DFT results

Compound	Space group	Method	Band center of the strongest IR absorption [cm-1]	IR intensity of the most intense mode [km/mol]	sum of infrared (IR) band intensities [km/mol]	Highest polar LO phonon frequency [cm-1]
monoclinic LuYO$_4$	Cm	r2SCAN	307	918	3320	909
CdZn7Se8	F-43m	r2SCAN	198	1149	2769	243
SrMnTi(PO4)3	Cc	r²SCAN+U and HSE06	944	1982	22085	1245
tetragonal Ba$_4$SbPO	I4mm	r²SCAN+rVV10 and r²SCAN	248	1127	3991	310
triclinic SbPS	P1	r²SCAN+rVV10 and r²SCAN	443	182	672	460
MnIn2AlS6	C2/c	r²SCAN and PBEsol+U	363	569	5044	391
orthorhombic gadolinium tungstate	Pbcn	r²SCAN and HSE06	826	4083	14624	1002
triclinic MoYbO$_4$Cl	P$\bar{1}$	r²SCAN and HSE06	891	1657	5787	1004
monoclinic PdHg$_2$Rb$_2$Cl$_8$	C2/m	r²SCAN+rVV10 and r²SCAN	324	324	955	345
monoclinic lithium metaplumbate	C2/c	r2SCAN	151	718	4328	681
triclinic AgNiO$_5$As	P$\bar{1}$	r²SCAN+U and HSE06	718	3070	7775	888
stannite-type CZTS	-	r2SCAN	234	591	1748	356